Simulation summary

Q: What does r²SCAN ΔSCF on r²SCAN+rVV10 geometries give for a C atom (in CHCl2HfO2; bonded to H and 2 O) of the adsorbed product of the step O-HfCl3* + HCOOH → O-HfCl2(O2CH)* + HCl (earlier: HfCl4 binds at O-H and loses Cl as HCl) on α-cristobalite SiO<sub>2</sub>(101) with 4.9 Q³ silanols/nm² (surface coverage 0.61 nm⁻²) (remark: not checked against measurements; the product may have lower forms; less sure, as electrons probably drifted into a level that the hole pulls down)?
A: The ΔE<sub>b</sub>(C 1s) relative to the C site with bonds to H and 2 O in an isolated HCOOH molecule is -0.62 eV and the final-state (screening) part of the C 1s shift (relative to C bonded to H and 2 O in gaseous HCOOH) is -1.50 eV.